Computed values

r2SCAN on r2SCAN+rVV10 geometries predicts that a surface Mo atom (bonded to 10 Mo, and to Zn of the adsorbate; level with the adsorbate-free surface's top heavy atom; one of 3 alike) beside reacted ZnMe2 (split into CH3Zn (on Mo) and CH3 (on Mo)) on clean Mo(110) (adsorbed at an areal density of 0.89/nm²) (remark: other products may be lower) has a net Bader charge of the molybdenum atom in the ground state of -0.05 e, a QTAIM charge of Mo in the presence of the core hole, including the hole's charge of -0.50 e and a highest minus lowest initial-state Mo 3d5/2 core-level shift (CLS) among like atoms of 0.10 eV.
r2SCAN on r2SCAN+rVV10 geometries gives a Mo atom (in C5MoO5; bonded to 5 C and O, and to 3 Ni of the surface) of reacted Mo(CO)6 (split into C5MoO5 (on Ni) and CO (on Ni)) on clean Ni(111) (adsorbed at an areal density of 1.20/nm²) (remark: other products may be lower) a net Bader charge of the molybdenum atom in the ground state of 1.35 e, a QTAIM charge of Mo in the presence of the core hole, including the hole's charge of 0.96 e, a ground-state spin moment on the molybdenum atom of 0.23 μB, a site-resolved Mo spin moment after core-hole creation of 0.05 μB and a core-hole-induced increase in the adsorbate's Bader electron count (overestimates CT) of 1.02.
r2SCAN predicts that cleavage along a (111) plane doped with Mo at Rh sites in Rh in Fm3̄m, no. 225 (Mo in the uncleaved crystal, Mo areal density 4.0 nm⁻², i.e. 1 per 4 primitive 2D cells, uncharged cell, interlayer spacing 2.19 Å at the cut) (remark: r2SCAN probably overstates the clean faces' magnetism) has a net Bader charge of molybdenum of 1.04 e, a d_min(Mo-Rh) of 2.674 Å and a length increase ΔL perpendicular to the sheet of 0.05 Å.
r2SCAN gives a single interstitial Mo atom in a-Ta₃N₅ (total cell charge 0, mean over cells of the lowest-energy site) (remark: a learned potential made the glass; charge or spin leaves the guest in some cells) a Mo Bader charge of 1.56 e and a net spin moment of 0.0 μB.